We ran HSE06 (partly with r²SCAN force constants) + T-matrix and Boltzmann transport on Mo in an interstitial position in carbon (C) [Fd-3m] (neutral defects at 1e20 cm⁻³) (remark: the same calculation in r2SCAN missed its lab check; from a small supercell, whose images affect the defect strongly) and found that its avg. phonon-defect scattering rate (ΔIFC only, f = 4 THz) is 0.36 ns⁻¹, its avg. phonon-defect scattering rate (ΔIFC only, f = 6 THz) is 1.9 ns⁻¹, its avg. phonon-defect scattering rate (ΔIFC only, f = 8 THz) is 6.1 ns⁻¹, its avg. phonon-defect scattering rate (ΔIFC only, f = 12 THz) is 41 ns⁻¹, its avg. phonon-defect scattering rate (ΔIFC only, f = 16 THz) is 200 ns⁻¹ and its avg. phonon-defect scattering rate (ΔIFC only, f = 24 THz) is 160 ns⁻¹.
We ran PBEsol (partly with r²SCAN force constants) + T-matrix and Boltzmann transport on W on C's site in 3C-SiC [F-43m] (charge +2, W relaxed off the site, no free-carrier scattering, 1e20 defects/cm³) (remark: the same calculation in r2SCAN missed its lab check on dopants that give free carriers; the defect's scattering is probably a little low; from a small supercell, whose images affect the defect strongly) and found that its avg. phonon-defect scattering rate (ΔIFC only, f = 2 THz) is 0.34 ns⁻¹, its avg. phonon-defect scattering rate (ΔIFC only, f = 3 THz) is 2.1 ns⁻¹, its avg. phonon-defect scattering rate (ΔIFC only, f = 4 THz) is 9.2 ns⁻¹, its avg. phonon-defect scattering rate (ΔIFC only, f = 6 THz) is 190 ns⁻¹, its avg. phonon-defect scattering rate (ΔIFC only, f = 8 THz) is 180 ns⁻¹ and its avg. phonon-defect scattering rate (ΔIFC only, f = 12 THz) is 140 ns⁻¹.